First-principles data

HSE06 run on S2 Zr1, (001)-oriented film, ≈13 Å thick, S → Te substitution at the outermost S sites (remark: doubtful: the k-points may have missed a band edge, or a crossing of bands) finished: ionization potential (IP) = 5.11 eV
r2SCAN+D3(BJ) run on Mg2Rh6C (space group Fm-3m), (111) surface, 9.0 Å film finished: work function Φ = 4.67 eV
PBEsol run on Sr4Rh2Au2CN (space group I4/mmm) finished: volume = 21.7 Å³/atom
HSE06 run on C4 Nb3 Sc1 Y1 (space group Cm) (remark: doubtful: it includes the strain energy of another functional's geometry) finished: enthalpy of mixing ΔH_mix from the C2/m end members Sc₂Nb₃C₄ and Y₂Nb₃C₄ = 11.79 meV/atom
BEEF-vdW run on Bi2 Rh1 Y1 (space group P4/nmm), neutral vacancy on the yttrium sublattice (V_Y), vs. pure elements, 32 atoms/cell (remark: doubtful: it includes the strain energy of another functional's geometry) finished: energy of formation = 2.47 eV
LDA run on PbSb2O6-type CaSb₂O₆ (remark: doubtful) finished: mh* (harmonic average over directions) = 2.961 m_0
PET-OMAD-S (machine-learned potential) run on Br3 In1 Sn1(112̄0) surface (space group R3c), thickness t = 11.9 Å (remark: doubtful: the cells may differ in a second way, such as a distortion that only some of them made, so their differences needn't come from the stated change) finished: surface energy σ = 0.11 J/m2
PBEsol run on SrS6 (space group C2/c) finished: volume = 24.7 Å³/atom
r2SCAN run on ThCo2P2 (space group P4/nmm), (100) surface, 4.0 Å film finished: ionization potential (IP) = 3.87 eV
r2SCAN+rVV10 run on Fe7Ga3 (space group C2/m), (100) surface, 12.7 Å film finished: work function Φ = 4.32 eV
PET-OMat-S (machine-learned potential) run on Fe11CoB4 (space group Pm) finished: polycrystalline transverse sound velocity = 3.687 km s⁻¹, Debye temperature from elastic wave velocities = 571.8 K
LDA run on AtBr2Cl (space group Cmc21) finished: CBM effective mass = 0.30 m_0
HSE06 run on Co2 Ni5 Pd2(100) surface (space group C2/m), thickness t = 10.2 Å finished: magnetic moment per atom = 1.06 μB/atom
HSE06 run on Ni6 Sb1 Te2 (space group I4mm) finished: density of electronic states g(E) within roughly 0.2 eV on either side of the Fermi level = 0.373 states/eV per atom
HISS run on ordered Cd₀.₆Zn₀.₄Se₀.₂Te₀.₈(010) surface (space group Imm2), thickness t = 8.8 Å finished: electron affinity χ = 3.60 eV
PBEsol run on Co1 Fe4 Mn1(112̄0) surface (space group P3m1), thickness t = 3.6 Å (remark: doubtful: a missing or small moment may come from starting with too little spin, or none) finished: work function Φ = 4.60 eV
PBEsol run on Au1 In1 Pd4 (space group C2/m) (remark: without LO-TO splitting) finished: highest phonon wavenumber at q = 0 (without LO–TO splitting) = 202 1/cm
r2SCAN run on Nb1 Ni1 O4(100) surface (space group C2/m), thickness t = 11.4 Å finished: average nearest-neighbor distance = 1.873 Å, distance between the top and bottom atomic planes of the slab = 10.04 Å, shortest interatomic distance = 1.776 Å
r2SCAN run on Au1 Cl3 Fr4 (space group Cmmm), neutral francium self-interstitial (Frᵢ), 32-atom host supercell finished: largest host-atom relaxation distance = 0.958 Å
PBEsol run on Pb1 Sn1 Te2(112̄0) surface (space group R3̄m), thickness t = 4.5 Å finished: surface energy σ = 0.26 J/m2
HSE03 run on Co5 Mn3 Ni2 (space group P4/mmm), iridium substitutional on cobalt (Ir_Co) (site 3 of 3), x_Ir = 20% (remark: not the ground state) finished: density of electronic states g(E) within roughly 0.4 eV on either side of the Fermi level = 0.414 states/eV per atom, spin polarization near the Fermi level = -22.08 %
r2SCAN run on Pb2Sn2Se3Te (space group Pmmm), Ga substituting for Sn, 1 in 8 finished: lattice parameter a = 4.343 Å, b lattice parameter = 6.207 Å, cell parameter along the c axis = 8.732 Å, mean dopant-site bond length (CN = 6) = 3.095 Å, relative variation of the volume per atom = -1.005 %
PBEsol run on Au2 Dy1 In1(110) surface (space group Fm3̄m), thickness t = 4.9 Å finished: surface energy σ = 0.92 J/m2
PBEsol run on C2 Hf1 Si1(010) surface (space group Pmc2₁), thickness t = 6.2 Å finished: surface energy σ = 2.08 J/m2
r2SCAN run on ordered Hf₂Se₀.₅S₀.₅ (space group P6̄m2), neutral vacancy on the sulfur sublattice (V_S), vs. pure elements, 24 atoms/cell finished: energy of formation = 4.68 eV
HSE12 run on Al6 As4 P1 Sb1 (space group Pm), neutral vacancy on the aluminum sublattice (V_Al) (next to 3 As and 1 Sb), 24-atom host supercell (remark: doubtful) finished: calculated maximum bandgap in the neighbourhood of the Fermi energy = 0.737 eV, net spin magnetization integrated over the cell = 0.996 μ_B, largest atomic spin magnetic moment = 0.283 μ_B
r2SCAN run on Co2 Si3(0001) surface (space group P3̄m1), thickness t = 18.5 Å finished: calculated band-gap energy = 0.00 eV
LDA run on Mn1 Pb2 Zr6 (space group P6̄2m) finished: volume = 20.9 Å³/atom
PBEsol run on Ti1 V3(001) surface (space group Cmcm), thickness t = 8.4 Å finished: surface energy σ = 2.34 J/m2
TASK run on cubic BaZrO₃ (space group Pm3̄m), neutral interstitial fluorine (Fᵢ), 40-atom host supercell finished: net spin magnetization integrated over the cell = 1 μ_B, largest atomic spin magnetic moment = 0.660 μ_B
r2SCAN+SOC run on Hf₂CSe MAX phase(112̄0) surface, thickness t = 8.5 Å finished: density of electronic states g(E) within roughly 0.2 eV on either side of the Fermi level = 0.517 states/eV per atom
PBEsol run on Sc2PTe2, Cl substituting for Te in a sheet, 7.14% Cl finished: density of electronic states g(E) within roughly 0.4 eV on either side of the Fermi level = 0.442 states/eV per atom